We ran B3LYP-D4/C-PCM with 12 explicit outer waters on [Ga(NO3)3(H2O)3](aq) (octahedral, singlet, ligand bound by 3 O; ligand, in any protonation state: nitrate) and found that its mean bond length from Ga to the ligand's O is 2.029 Å, its mean bond length from Ga to water is 1.973 Å, its number of hydrogen bonds donated to the outer waters is 5 and its number of hydrogen bonds accepted from the outer waters is 7.